DFT results

Within HSE06, F on O's site next to Lu on Hf's site in monoclinic HfO2 (P21/c) (charge +1, spin 1/2, on the O site with 3 Hf at a mean 2.08 Å, about C1 symmetry, nucleus: O with 3 Hf at 2.06 to 2.17 Å, 2.52 Å from the atom with the most spin) is found to have a ¹⁷O principal hyperfine coupling constant (smallest in magnitude) of 0.06 MHz, a principal component of A(¹⁷O) with the second-largest magnitude of 0.15 MHz, a largest-magnitude principal value of the ¹⁷O hyperfine tensor of -83.0 MHz and a core-polarization contribution to the ¹⁷O isotropic hyperfine coupling constant of 23.6 MHz. Within r2SCAN, rock salt AlN with Mg on 12.5% of the cation sites and Hf on 12.5% of the cation sites (stress-free, one quasi-random Al36Mg6Hf6N48 cell) (remark: the same calculation in r2SCAN+rVV10 missed its lab check) is found to have an energy above the wurtzite phase of 183.2 meV per formula unit. The band of the Ge-N stretch of NH2 bonded to Ge (mixed with the wag of NH2 bonded to Ge; one mode per cell) at the reacting site after the step NH3(g) → NH2* + H* (at neighbouring atoms of two dimers in one row (bare Ge and bare Ge)) on clean Si(001)-(2×1) surface (2.4 nm² supercell) was studied in r2SCAN+rVV10 (remark: not checked against measurements; the product may have lower forms), where its out-of-plane IR intensity per cell equals 46 km/mol. Within HSE06, interstitial Co in zinc-blende GaAs (F-43m) (charge +1, spin 1, about Td symmetry, nucleus: Co with 4 Ga at 2.57 Å and 6 As at 2.83 Å, part of the defect and with the most spin) (remark: transition-metal guests' couplings missed their lab check; the orbital term is left out, and may be large) is found to have a ⁵⁹Co Fermi contact coupling constant of -136 MHz and an axial hyperfine interaction constant b for Co-59 (A∥ = a + 2b) of 0.00 MHz. Within ωB97M-V//ωB97X-D3(BJ), the gas-phase protolysis SiH3N(CH3)2 + (CH3)2NNH2 → SiH2(N(CH3)2)(NHN(CH3)2) + H2 is found to have an Eckart tunnelling correction κ for the highest-energy TS at 100 °C of 5.1, an Eckart tunnelling correction κ for the highest-energy TS at 200 °C of 2.4, an Eckart tunnelling correction κ for the highest-energy TS at 300 °C of 1.8 and an Eckart tunnelling correction κ for the highest-energy TS at 400 °C of 1.5. Within LAK on r2SCAN geometries, an O atom (bonded to 2 Ga and 1 Zn; 3.33 Å from the defect) at interstitial H (charge +1; as a hydroxyl; nearest metals Zn at 2.3 Å, Ga at 2.6 Å, In at 2.6 Å, In at 2.7 Å and Ga at 2.9 Å) in amorphous In-Ga-Zn oxide (In:Ga:Zn = 2:3:1) (remark: such values missed their lab check; a learned potential made the glass) is found to have a NQCC C_Q for ¹⁷O of 4.43 MHz. Within ωB97X-D3(BJ), the transition state of the gas-phase protolysis SnH(CH3)3 + H2 → SnH2(CH3)2 + CH4 (singlet path) is found to have a H···C separation in the nascent bond of 1.39 Å and a Mayer bond order between the bond-forming H and C atoms of 0.39. The N–H complex (N_{Se}–H_{i}) in ZnSe (global-minimum configuration found for each charge state) was studied in HSE06 (remark: not checked against measurements), where its lowest principal elastic dipole moment at charge 0 (positive sign: defect expands the lattice) equals -6.3 eV, its median of the three elastic dipole tensor eigenvalues for the defect with charge 0 (positive when the crystal tends to expand) equals -6.3 eV and its largest eigenvalue of the defect force-dipole tensor at charge 0 (positive when the defect expands the lattice) equals -0.3 eV. interstitial oxygen near the Si(001)/SiO2 interface (model 2) (located 5.7 Å inside the amorphous SiO2 layer from interface 2, coordinated by 1 O + 1 Si at charge 0 and by 2 Si at charge -2) was studied in HSE06 (remark: one site in one model; this method missed its lab check), where its effective Hubbard correlation energy U of the defect at charge -1 equals -0.60 eV. Within rev-vdW-DF2, scission of surface-bound RhH(CO)4 into surface-bound RhH(CO)3 and CO on Rh(111) predosed with H to 9.9 atoms/nm² (1.01 nm² surface supercell) (remark: this method missed its lab check on clean surfaces' barriers) is found to have an E_TS − E(gas-phase reactant) of -3.42 eV. Within LC-ωPBE-D3(BJ)/SMD//B3LYP-D4, the reaction in which HCl cleaves the Hf–N bond of HfF3-NHHf(OH)3, a model fragment of an oxidised hafnium nitride surface, in an aqueous medium (explicit solvation by 3 extra waters, 1 molar etchant in preassociated form, bond from metal to entering group formed first) (remark: this method missed its lab check; includes the metal's uptake of water; the metal may hold too few waters; forms with a further bridge, which can be much lower, were left out) is found to have a G_rel of the reactant complex (RC) at 25 °C, with the infinitely separated reactants set to zero of -201.8 kJ/mol, a relative Gibbs energy of TS1 (Hf-Cl formation, 25 °C, separated reactants taken as zero) of -170.2 kJ/mol, an intermediate free energy referenced to the free reactants (bond not yet broken, entering group other than water bonded to the metal, 25 °C) of -225.6 kJ/mol, a Gibbs free energy of TS2 (Hf–N bond cleavage) relative to the separated reactants at 25 °C of -155.3 kJ/mol and a ΔG(separated reactants → product complex) at 25 °C of -266.5 kJ/mol. Within RPBE + harmonic transition-state theory on rescaled r2SCAN geometries and vibrations, interstitial Ar (Ar_{i}) diffusion in cubic Mo3Al (Pm-3n, #223) (argon pressure of 1 bar, dilute limit assumed, ignoring compound formation) (remark: not checked against measurements) is found to have a log10 permeability in atoms/(m·s) at 100 °C of -160.8, a log10 permeability in atoms/(m·s) at 400 °C of -82.5 and a log10 permeability in atoms/(m·s) at 800 °C of -46.2. Within r2SCAN+rVV10, one Ar atom in amorphous-phase GeSe (energetically preferred site in one glass model, centered 3.36 Å from the nearest atom of the unperturbed network, closest approach Ar–Se at 3.46 Å, guest at rest) (remark: a learned potential made the glass) is found to have a Bader effective charge of argon of -0.04 e, a max. glass-atom displacement of 0.20 Å and a strain energy stored in the glass of 0.02 eV. The ligand transfer F* + TiCl4 → Cl* + TiFCl3, which hands Cl to a top Hf atom (originally bonded to 6 F; already with 1 Cl in place of as many F) on HfF4(100) (surface unit cell of 1.52 nm²) was studied in ωB97M-V//r2SCAN+rVV10 (remark: r2SCAN+rVV10 missed its lab check on barriers; a lower path may exist; a more strongly bound state lies off this path; the barrier may be largely the molecule's release from another site), where its overall barrier including desorption (largest rise from any state to a later one) equals 1.24 eV. Sb at an interstitial site (Sb_{i}) in tetragonal Ti2N (P4_2/mnm, #136) was studied in r2SCAN (remark: not checked against measurements), where its E_sol(Sb) vs. bulk Sb equals 5.87 eV. Within PBEsol on r2SCAN geometries, an O vacancy (4.0 Å into the orthorhombic Hf0.5Zr0.5O2 from the electrode's outer plane that the polarization points away from; nearest its centre are Zr at 2.1 Å, Hf at 2.2 Å and Hf at 2.3 Å) in a stack of orthorhombic Hf0.5Zr0.5O2 between TiN(111) electrodes with 5.6 more O per nm² (remark: atoms' shifts narrowly missed their lab check; one small model of the interface; the oxide has a head-to-head domain wall) is found to have a defect-induced initial-state ΔE_B(Zr 3d) for one atom at a distance of 2.1 Å from the defect center of -0.36 eV, a defect-induced initial-state ΔE_B(Hf 4f) for one atom at a distance of 2.2 Å from the defect center of -0.12 eV, a defect-induced initial-state ΔE_B(Hf 4f) for one atom at a distance of 2.3 Å from the defect center of -0.25 eV, a defect-induced initial-state ΔE_B(Zr 3d) for one atom at a distance of 2.4 Å from the defect center of -0.29 eV, an initial-state O 1s BE shift due to the defect for the atom with the lower of 2 distinct values 2.5 Å from its center of 0.06 eV and a defect-induced O 1s XPS binding energy shift in the initial-state approximation for the one atom of the higher-valued of 2 types located 2.5 Å from the center of the defect of 0.12 eV.